DFT results

Task: estimate the TASK result for an O vacancy in the near-interface region of crystalline monoclinic HfO2(001) on amorphous SiO2 (z = 0.6 Å into a-SiO2 (z = 0 at interface 2), bonding neighbors: 1 Hf, 1 Si) (remark: one site in one model; a metastable level in HSE06; the same calculation in HSE06 missed its lab check).
Answer: transition level above valence band of monoclinic HfO2 (+1/0) 2.68 eV